Cs2CuHS2 (C2/m) by r2SCAN+rVV10 → mass density 3.51 g/cm^3, decomposition energy (negative if stable) 30 meV atom⁻¹, cohesive energy 3.27 eV per atom
P10S3Si17 (Pm) by r2SCAN → mass density 2.16 g/cm^3, decomposition energy (negative if stable) 51 meV atom⁻¹, cohesive energy 4.25 eV per atom
orthorhombic CsPbCl3 (Pnma) by r2SCAN+rVV10 → mass density 4.29 g/cm^3, decomposition energy (negative if stable) 10 meV atom⁻¹, cohesive energy 3.39 eV per atom [observed: density = 4.24 g/cm³ (orthorhombic, 298 K)]
B2OsPt2 (P63/mmc) by PBE → mass density 16.70 g/cm^3, decomposition energy (negative if stable) 76 meV atom⁻¹, cohesive energy 6.57 eV per atom, density of states at the Fermi level 0.52 per eV per atom